Computed values

Calculations on an oxygen vacancy close to the interface between amorphous SiO2 and (-201) β-Ga2O3 (interface 1, 1.0 Å deep in β-Ga2O3) with HSE06 hybrid DFT (remark: one site in one model; a metastable level; this method missed its lab check) yield a (+2/+1) trap energy level above the β-Ga2O3 valence band (E_T − E_V) of 2.64 eV and a (+1/0) trap energy level above the β-Ga2O3 valence band (E_T − E_V) of 2.27 eV.

Calculations on a Ga vacancy near the interface of amorphous Al2O3 on β-Ga2O3(-201) (interface 1, 2.3 Å deep in β-Ga2O3) with HISS (remark: one site in one model; includes a wider rearrangement of the stack; the same calculation in HSE06 missed its lab check) yield a (+2/+1) trap energy level above the β-Ga2O3 valence band (E_T − E_V) of 1.89 eV, a (+2/-1) trap energy level above the β-Ga2O3 valence band (E_T − E_V) of 1.98 eV and a (+1/-1) trap energy level above the β-Ga2O3 valence band (E_T − E_V) of 2.03 eV.